r2SCAN with HSE06 band edges gives a Na vacancy in KNaLaNbO5 [P4/nmm, no. 129] a number of unpaired electrons per defect of charge +3 of 2, a number of unpaired electrons per defect of charge +2 of 1, a number of unpaired electrons per defect of charge +1 of 0.00, a number of unpaired electrons per defect of charge 0 of 1 and a number of unpaired electrons per defect of charge -1 of 0.00.

DFT-HSE06 gives a randomly substituted solid solution of Al0.933Sc0.067N [P63mc, no. 186] a theoretical Eg of 5.5 eV.

DFT-r2SCAN predicts that the (001) surface of Sc5In2Te2 [Cmce, no. 64] (terminated by 2 Sc, with In beneath) has a local moment on the scandium atoms nearest the surface of 0.42 μ_B.

r2SCAN with HSE06 band edges predicts that Zn on Mg's site in Mg3ZnO4 [Cmmm] (site 2a at 0 0 0) has a number of unpaired electrons per defect of charge +1 of 1 and a number of unpaired electrons per defect of charge 0 of 0.00.

r2SCAN with HSE06 band edges predicts that Mg-site vanadium in ordered Mg0.25Zn0.75S [I-42m, no. 121] (in the growth that favours it most) has a formation energy at the VBM for charge state +3 of -0.96 eV, a formation energy at the VBM for charge state +2 of -1.10 eV, a formation energy at the VBM for charge state +1 of -0.92 eV, a formation energy at the VBM for charge state 0 of 1.21 eV and a formation energy at the VBM for charge state -1 of 5.02 eV.

DFT-HSE06 predicts that the (01-1) surface of Cu3Fe4V6O24 [P1, no. 1] (O-terminated, with a half layer of Cu2O2 and VO beneath, from the bulk band edges) has a VBM depth below vacuum of 7.9 eV.

DFT-HSE06 predicts that Ac on the Bi site in AcBi3S6 [P21/m, no. 11] (site 2e at 0.81 0.25 0.52) (remark: further charges may be stable) has an ε(0/2+) − Ev of 0.15 eV and an Ec − ε(0/2+) of 1.89 eV.

When ZrN (Fm-3m) is measured, the work function is 3.9 eV. DFT-r2SCAN gives the (110) surface of rock-salt ZrN [Fm-3m] (ending in ZrN over ZrN) a work function of 2.8 eV.

DFT-r2SCAN predicts that a self-trapped hole polaron in SrMoO4 [P21/c, no. 14] has an E_trap of 0.77 eV, a level energy relative to the VBM (E − E_VBM) of 2.25 eV and a lattice deformation energy of 1.48 eV.

r2SCAN with HSE06 band edges gives O-site Cl in Ca2Hf7O16 [R-3, no. 148] (site 18f at 0.01 0.29 0.96) a number of unpaired electrons per defect of charge +1 of 0.00, a number of unpaired electrons per defect of charge 0 of 1 and a number of unpaired electrons per defect of charge -1 of 0.00.

DFT-r2SCAN gives the (111) surface of Ti4ZnGa3 [Fmmm, no. 69] (Zn-terminated, with Ti beneath) a work function of 4.3 eV.

DFT-r2SCAN predicts that the (001) surface of Bi3RuO7 [C2221, no. 20] (Bi2O3-terminated, with 2 O beneath and, on the other side, terminated by 2 O, with BiRu beneath) has a mean surface energy γ of 0.53 J m⁻² and a mean direction-averaged surface stress (tensile positive) of 0.2 N/m.

DFT-r2SCAN gives the (100) surface of LaZnIn5 [P4/mmm, no. 123] (terminated by a half layer of In, with LaZnIn2 beneath) a work function of 4.1 eV.

DFT-HSE06 predicts that Cl on O's site in SrTiO3 [Imma] (site 8g at 0.25 0.51 0.25) (remark: By its imaginary polar vibration the perfect crystal would distort at 0 K, and these numbers are for the undistorted form) has an ε(0/+) − Ev of 3.38 eV and an Ec − ε(0/+) of 0.00 eV.

DFT-r2SCAN predicts that the (10-11) surface of Sc4Ni2IrCu [R-3m] (ending in half a plane of Cu over Sc) has a scalar surface stress ½ Tr f (positive if tensile) of 1.4 N/m.

r2SCAN with HSE06 band edges gives Ca-site Li in Aurivillius-phase CaBi2Ta2O9 [Cmc21, no. 36] (in the growth that favours it most) a formation energy with the Fermi level at midgap of 0.30 eV.

DFT-r2SCAN gives C on O's site next to Mg on Si's site in α-quartz SiO2 [P3221] an ε(-/0) − Ev of 4.36 eV and an ε(2-/-) − Ev of 4.54 eV.

r2SCAN with HSE06 band edges gives an O vacancy in Mg3TeO6 [R3, no. 146] (site 9b at 0.05 0.37 0.28) (remark: further charges may be stable) an ε(+/2+) − Ev of 2.36 eV, an Ec − ε(+/2+) of 2.67 eV, an ε(0/+) − Ev of 2.83 eV and an Ec − ε(0/+) of 2.20 eV.

r2SCAN+rVV10 predicts that Po2Se [P63mc] has an E_exfol of 25.4 meV Å⁻², an energy per atom required to isolate a layer from the bulk of 132 meV per atom, an electrostatic potential step across the monolayer of 1.03 eV and a layer thickness z_max − z_min from atomic coordinates of 3.58 Å.

DFT-HSE06 gives the (100) surface of TmFeO3 [Pnma, no. 62] (terminated by 2 O, with Tm beneath, from the bulk band edges) (remark: 4f levels left out) a CBM depth below vacuum of 3.2 eV.

DFT-r2SCAN predicts that the (10-11) surface of Zr5AgSb3 [P63/mcm, no. 193] (terminated by a half layer of Ag, with Zr beneath) has a work function of 3.6 eV.

DFT-HSE06 gives the (11-3) surface of Sr2La2Cr3MoO12 [C2/m] (ending in 4 O over O, from the bulk band edges) a VBM depth below vacuum of 5.2 eV.

r2SCAN+rVV10 with HSE06 band edges gives As on the Sn site in Ca5Sn2As6 [Pbam, no. 55] an emission FWHM at 300 K for hole capture in charge state -1 of 0.25 eV.

DFT-r2SCAN gives the (201) surface of Nb3Si2 [P4/mbm, no. 127] (Si-terminated, with Nb beneath) a surface formation energy of 2.2 J m⁻².

DFT-r2SCAN gives a neutral Rh vacancy in LaRhSi2 [Cmcm, no. 63] (Rh-rich) (remark: ends as Si on Rh's site beside a vacancy of Si) a defect formation energy of 2.1 eV.

DFT-r2SCAN gives the (103) surface of UMn2Ge2 [I4/mmm, no. 139] (Mn-terminated, with Ge beneath) a work function of 3.9 eV.

DFT-r2SCAN predicts that Si on In's site next to a vacancy of P in zinc-blende InP [F-43m] has an ε(2+/3+) − Ev of -0.19 eV, an ε(+/2+) − Ev of 0.29 eV and an ε(0/+) − Ev of 0.56 eV.

DFT-HSE06 predicts that a Ga vacancy complexed with In-site Hf in InGaZnO4 [P2/m, no. 10] (an ordered alloy) (remark: Hf_In–v_Ga(+3) can rearrange into a lower defect; the host may rearrange around Hf_In–v_Ga(+3); Hf_In–v_Ga can rearrange into a lower defect; the host may rearrange around v_Ga(0); v_Ga can rearrange into a lower defect) has a complex binding energy for p-type limit, EF = Ev (positive means attraction) of 1.27 eV.

DFT-r2SCAN predicts that the (001) surface of Sr8PtSi2O14 [C2] (ending in SrO over O) has a theoretical surface gap of 1.59 eV.

DFT-r2SCAN predicts that the (110) surface of SrGa4O7 [C2/c, no. 15] (GaO-terminated, with O beneath) has a surface formation energy of 1.2 J m⁻².

r2SCAN with HSE06 band edges gives Ga-site Zn in Rh2O3(II)-type Ga2O3 (in the growth that favours it most) a formation energy at the VBM for charge state 0 of 2.50 eV and a formation energy at the VBM for charge state -1 of 3.98 eV.

DFT-r2SCAN predicts that the (100) surface of Nb2MoRh [P4/mmm, no. 123] (MoRh-terminated, with 2 Nb beneath) has a work function of 3.9 eV.